Simulation summary

[RPBE] Mo diffusion along the (21-31) twin boundary in hcp Ru (remark: the same calculation in r2SCAN missed its lab check): migration barrier of the pair of substitutional Mo and a vacancy on Ru sites (along [-12-1-3]) = 1.79 eV, migration barrier of the pair of substitutional Mo and a vacancy on Ru sites (in the plane, perpendicular to [-12-1-3]) = 1.88 eV, migration barrier of the Mo interstitial or interstitialcy (along [-12-1-3]) = 1.24 eV, migration barrier of the Mo interstitial or interstitialcy (in the plane, perpendicular to [-12-1-3]) = 1.68 eV